Computed values

With r²SCAN, we obtain for Hf0.5Zr0.5O2 in the polar orthorhombic Pca2_1 structure with Sc replacing 6.25% of the cations and O vacancies on 1.56% (compensating) and 1.56% (uncompensated) of the O sites (cell and ions relaxed to zero stress, single Hf15Zr15Sc2O62 SQS cell, single-domain state, 1 along the long axis, 3 along P measured from the fluorite phase) (remark: not checked against measurements) an elastic stiffness constant C44 of 84 GPa, an elastic stiffness constant C55 of 79 GPa and an elastic stiffness constant C66 of 115 GPa. With r²SCAN, we obtain for an O atom (bonded to 1 In and 2 Zn; 1.72 Å from the defect) at interstitial H (charge -1; as a hydroxyl; nearest metals Zn at 2.6 Å, In at 2.8 Å, In at 2.8 Å, Zn at 2.9 Å and Zn at 3.1 Å) in amorphous InGaZnO4 of low density (4.75 g/cm³) (remark: such values missed their lab check; a learned potential made the glass; it may ionize in a larger cell; metals trap two of the electrons, and in HSE06 such forms are almost never as stable as charge +1) a ¹⁷O quadrupole coupling constant (C_Q) of 3.16 MHz and an asymmetry ηQ of the quadrupole coupling tensor of 0.11. With HSE06 at r²SCAN's lattice, we obtain for O on C's site in 4H-SiC (P63mc) (4H polytype, charge 0, Cs symmetry) a mean separation of the defect's oxygen atom from 2 neighbouring silicon atoms of 1.673 angstrom. With CCSD(T)//ωB97X-D3(BJ), we obtain for the reaction SnFCl(g) + e⁻ → SnCl⁺(g) + F⁻(g) + e⁻ (remark: not checked against measurements) a thermochemical threshold Eth(0 K) of 8.93 eV. With HSE06//r²SCAN+rVV10, we obtain for HF-dosed hydroxylated m-HfO2(001), 7.6 bridging OH/nm² before dosing and 5.7 HF/nm² adsorbed (1.05 nm² supercell) (remark: a rebuilt layer, which a real surface needn't reach) a modification-induced vacuum level shift, measured against the potential deep inside the slab of -0.27 eV. Calculations on perovskite-type CaTiO3 in which yttrium replaces 4 of the calcium atoms and aluminum replaces 4 of the titanium atoms in 8 formula units (space group P1, single quasi-random configuration, relaxed stress-free cell) with r²SCAN+rVV10 (remark: not checked against measurements) yield an average bond length dav of Al of 1.915 angstrom, a minimum Al bond distance d_min of 1.887 angstrom, an effective CN of Al atoms of 6, a maximum atomic displacement of Al relative to its ideal position of 0.03 angstrom and a maximum atomic displacement of O relative to its ideal position of 0.58 angstrom. With r²SCAN+rVV10, we obtain for one Cu adatom on free-standing monolayer 1T-PtSe2 with one Pt vacancy (adatom arriving from the upper side, at its relaxed position, 47-atom periodic layer) (remark: the spin state depends on the k-mesh) a HOMO energy relative to the vacuum level on the atom's side of -4.94 eV and an E_LUMO vs. vacuum level on the side with the atom of -4.63 eV. With RPBE//rev-vdW-DF2, we obtain for an adlayer of atomic C on Si-terminated Mo5Si3(110) (1.01 nm² cell) (remark: not checked against measurements; lies above a mixture of thinner and denser layers in rev-vdW-DF2) an adlayer formation energy per adsorbate at 4.0/nm², with gaseous CH4 and H2 as reference states of 2.66 eV. Calculations on an N atom (bonded to 2 C and Si) of intact adsorbed SiH3(NiPr2) on unpassivated silicon (100) in the p(2×2) tilted-dimer structure (coverage 0.85 × 10¹⁴ cm⁻²) with HSE06 ΔSCF on r²SCAN+rVV10 geometries (remark: its lab check passed, but had no case like this; at best metastable, as a reacted form is lower) yield a N 1s core-electron binding energy (CEBE) from the adsorbate-free substrate's vacuum level on a scale anchored to one measured line of 403.75 eV. With r²SCAN+rVV10//rev-vdW-DF2, we obtain for the reaction BOC(CH3)(CHC(CH3)(O))* → acac* + B* on Mo(110) (acac: acetylacetonate) (remark: the same calculation in rev-vdW-DF2 missed its lab check) an energy barrier for the surface reaction from the adsorbed initial state of 0.97 eV. Calculations on interstitial F in α-quartz SiO2 (P3221) (in its lowest form at each charge) with DD-r²SCAN (remark: not checked against measurements) yield a (0/-) defect level above the top of the valence band of 3.91 eV, a ∂(ε(0/-1) − E_VBM)/∂P of -21 meV/GPa and a ∂(E_CBM − ε(0/-1))/∂P of 150 meV/GPa. Calculations on the reaction MoCl5 → MoCl4* + Cl* at a full inhibitor layer of acetylacetone (enol) (bound by Hacac + OH* → C5H7O2* + H2O; 3.1 per nm²), less one molecule per cell, on a-Ta2O5 with a surface OH coverage of 4.7 per nm² (1.27 nm² periodic slab, gas held at 10 Pa) with transition-state theory on rev-vdW-DF2//r²SCAN+rVV10 (remark: not checked against measurements; a product has no bond to the surface, and might desorb; from a constrained structure, not a true saddle; one patch of a glass that a learned potential made; other bonds change too; the product can fall back, so it assumes a further step that takes 1 s; the reference layer relaxed to a lower form; the slab has a lower form; with estimated vibrations) yield a log10 of net reaction events per site per second at 250 °C, disregarding competing reactions of 3.4, a log10 of net reaction events per site per second at 400 °C, disregarding competing reactions of -0.2 and a log10 of net reaction events per site per second at 550 °C, disregarding competing reactions of -2.5. With r²SCAN with HSE06 band edges, we obtain for the Zn interstitial in t-ZrO2 (remark: a further charge may be stable; a lower state may be missing) a highest thermodynamically stable charge state of 2 e and a lowest stable charge state q of 0.00 e. Calculations on Cu on Al's site in Ru2Al3 (I4/mmm) (the 4e Al site) with RPBE + defect scattering theory (remark: not checked against measurements) yield an orientationally averaged specific residual resistivity (dilute limit) of 16.4 μΩ cm per at.%. Calculations on an isolated pair of neutral Be and Ba atoms (lowest electronic state found, relative to the separate atoms) with scalar-relativistic CCSD(T) (remark: not checked against measurements) yield an E_int at R = 0.4 Å of 912.1 eV, an E_int at R = 0.45 Å of 682.9 eV, an E_int at R = 0.6 Å of 309.9 eV, an E_int at R = 0.7 Å of 193.1 eV, an E_int at R = 0.8 Å of 126.8 eV and an E_int at R = 0.9 Å of 86.84 eV. Calculations on the As interstitial in α-NbO2 (#88) with DD-RSH-CAM (remark: this charge state isn't settled) yield a nearest-neighbour distance dNN of As (neighbour: O), charge +1 of 1.86 angstrom and a nearest-neighbour distance dNN of As (neighbour: O), charge -1 of 1.95 angstrom. Calculations on an In atom (bonded to 4 O; 3.06 Å from the defect) at interstitial H (charge -1; as a hydroxyl; nearest metals In at 2.6 Å, In at 2.7 Å, In at 3.0 Å, In at 3.0 Å and In at 3.1 Å) in non-crystalline In–Ga–Zn oxide with [In]:[Ga]:[Zn] = 3:1:2 with r²SCAN (remark: not checked against measurements; a learned potential made the glass; the structure isn't a minimum in HSE06; it may ionize in a larger cell; metals trap two of the electrons, and in HSE06 such forms are almost never as stable as charge +1; includes a lasting rearrangement of the glass; without the cell's charged background, about 0.2 eV higher per unit of positive charge; with the core hole its sign may differ) yield an initial-state In 1s core-level shift (CLS) from the mean In binding energy in the defect-free film of 0.41 eV and a defect-induced initial-state shift in the In 1s binding energy of the same atom of 0.04 eV. Calculations on the initial uptake of bis(ethylcyclopentadienyl)ruthenium after the inhibitor 1-hexyne (100 Pa; a full layer wherever it stays) on bare Ru(0001) versus amorphous Si3N4 with 4.3 NH2 and 4.3 NH per nm² (precursor at 10 Pa) with transition-state theory on rev-vdW-DF2//r²SCAN+rVV10 (no better than guessing on published processes) (remark: this method missed its lab check on sticking probabilities; first steps on ideal surfaces, not a film's selectivity; one patch of a glass that a learned potential made; the slab has a lower form; this approach missed its lab check on selectivity; uptake on Ru(0001) is rough; uptake on Si3N4 is rough) yield an orders of magnitude by which uptake on Ru(0001) is faster than on Si3N4 at 150 °C of -39.6, an orders of magnitude by which uptake on Ru(0001) is faster than on Si3N4 at 250 °C of -32.1 and an orders of magnitude by which uptake on Ru(0001) is faster than on Si3N4 at 350 °C of -26.9. With transition-state theory on rev-vdW-DF2//r²SCAN+rVV10, we obtain for bis(2,4-dimethylpentadienyl)ruthenium adsorbed on a-TiO2 with a surface OH coverage of 4.1 per nm² (1.46 nm² periodic slab, gas held at 10 Pa) (remark: not checked against measurements; one patch of a glass that a learned potential made) a log₁₀ of the equilibrium fractional surface coverage of the undissociated molecule at 250 °C, reactions excluded of -4.2. With ωB97M-V//ωB97X-D3(BJ), we obtain for gaseous ZrCp(NH2) (name: amido(cyclopentadienyl)zirconium) (remark: not checked against measurements; a ground state's spin is unsure) an EA_adiab of 0.39 eV and a VDE (anion) of 0.40 eV. Calculations on the reaction N-[C4H8O]* + Ru(EtCp)(dmpd) → N-Ru(EtCp)* + [C4H8O]dmpd* (Ru(EtCp)(dmpd) = (2,4-dimethylpentadienyl)(ethylcyclopentadienyl)ruthenium) at a full inhibitor layer of butanal (bound by butanal → C4H8O*; 0.9 per nm²) on amorphous Si3N4 with 4.3 NH2 and 4.3 NH per 100 Å² of surface (surface cell area 1.16 nm²) with optB88-vdW//r²SCAN+rVV10 (remark: not checked against measurements; from a constrained structure, not a true saddle; its edge-sharing tetrahedra may be unusually reactive; one patch of a glass that a learned potential made; the slab has a lower form) yield a transition-state energy referenced to the reactants at infinite separation of 5.08 eV. Calculations on perovskite-type BaTiO3 (film orientation: (110), biaxial strain: 0%, space group: R3m, axes: pseudocubic with a ≤ b, single domain, fixed strain, 0 K) with r²SCAN+rVV10 with PBEsol's Born charges and ε∞ (remark: this method missed its lab check; the cell is polar, so this may be a frozen ferroelectric's response; r2SCAN+rVV10 missed a lab check of how strain shifts anatase's soft mode) yield an out-of-plane induced polarization at 1 MV/cm (softer sense) of 3.53 μC/cm2 and an out-of-plane energy storage density at 1 MV/cm (softer polarity) of 1.80 J/cm³. Calculations on (benzene)(1,3-cyclohexadiene)ruthenium adsorbed on diamond(100)-(2×1), with one H on each dimer atom (intact molecule, surface coverage 0.99 nm^-2) with HSE06-D3//r²SCAN+rVV10 (remark: not checked against measurements) yield a binding energy to the surface (negative if bound) of -0.60 eV. Calculations on one Pd atom on free-standing monolayer 1T-PtS2 with one S vacancy in the upper face with r²SCAN+rVV10 (remark: this method missed its lab check) yield an E_sheet + E_free atom − E_sheet+atom at the most stable site of 4.76 eV, a relative energy of the permeation transition state (reference: isolated atom) of -0.99 eV, an adsorption energy at the most stable site relative to bulk Pd, negative if more stable than the bulk of -0.32 eV, a transition-state energy for passing through the sheet, relative to bulk Pd of 3.45 eV, an energy of the lowest-energy site referenced to the adatom on the pristine sheet of -2.05 eV and an energy difference between the penetration transition state and an adatom on the pristine sheet, positive if the transition state is higher of 1.72 eV.